Calculated properties

Q: What does r2SCAN+rVV10 give for the band of the torsion of CH3 bonded to N (mixed with the torsion of CH3 bonded to C; Hf-N stretch of N bonded to two C and Hf; one mode per cell) at the reacting site after the step Si-H* + Hf(NEtMe)4 → Si-Hf(NEtMe)3* + HNEtMe on Si(111), with one H on each top Si atom (1.2 nm² cell) (remark: not checked against measurements; this method's intensities are noisy on Si and Ge, and weak ones by twofold or more; the product may have lower forms)?
A: The IR intensity per cell with the field normal to the surface is 0.1 km/mol.

Q: What does DFT (PBEsol) give for the band of the bend of OH bonded to Hf (mixed with the torsion of OH bonded to Si; one mode per cell) at the reacting site after the step O-HfCl3* + H2O → O-HfCl2(OH)* + HCl (earlier: HfCl4 binds at O-H and loses Cl as HCl) on α-cristobalite SiO2(101) with 4.9 single silanols per nm² (1.6 nm² cell) (remark: not checked against measurements; the product may have lower forms)?
A: The IR intensity per cell with the field normal to the surface is 20 km/mol.